Formula & System & Method & Result \\
\hline
reactant-complex minimum on the gas-phase potential energy surface for the silylation YCl$_3$ + Si$_2$Cl$_6$ → Y(SiCl$_3$)Cl$_2$ + SiCl$_4$ & singlet & ωB97X-D3(BJ) & S$_{rel}$ (298 K, 1 bar, separated reactants as zero) -173.0 J/(mol K); Y–Cl bond length (additional bond between the reactants) 2.88 angstrom; net Hirshfeld charge on the first reactant moiety -0.35 e \\
the reactant complex of the gas-phase addition WO2Cl2 + SiH3N(CH3)2 → WO(N(CH3)2)(SiH3O)Cl2 & singlet & ωB97X-D3(BJ) & S$_{rel}$ (298 K, 1 bar, separated reactants as zero) -198.1 J/(mol K); net Hirshfeld charge on the first reactant moiety -0.25 e \\